DFT results

At the DD-PBE0 on HSE06 geometries level, a Ru_{Al} center in sapphire (alumina) (charge 0, spin 1/2, about C3 symmetry, nucleus: Ru with 6 O at 2.00 to 2.03 Å, part of the defect and with the most spin) (remark: transition-metal guests' couplings missed their lab check; the orbital term is left out, and may be large) shows an isotropic ¹⁰¹Ru hyperfine coupling a of 84.8 MHz and an axial ¹⁰¹Ru hyperfine coupling b (A∥ = a + 2b) of -34.2 MHz.